First-principles data

With PET-OMat-S (machine-learned potential), we obtain for YCoAl4 in Cmcm, #63 a formation energy per atom of -0.51 eV atom⁻¹.
Calculations on TaCo in Immm, #71 with rSCAN (remark: doubtful: it includes the strain energy of another functional's geometry) yield a formation energy per atom of -0.10 eV atom⁻¹.
With PET-OMat-S (machine-learned potential), we obtain for Co3CuNi4 in Cm, #8 a formation energy per atom of 0.04 eV atom⁻¹.
With MACE-MPA-0 (machine-learned potential), we obtain for MoWRu2Ni4Si10 in C2 a formation energy per atom of -0.24 eV atom⁻¹.